Computed values

| crystal | space group | system | functional | calculated smallest direct gap [eV] | expt. |
|---|---|---|---|---|---|
| wurtzite AlSb | P6$_3$mc | (10$\bar{1}$0) biaxial strain, ε = +1% | rSCAN | 1.268 | unstrained AlSb (F-43m): smallest direct gap 2.15 eV |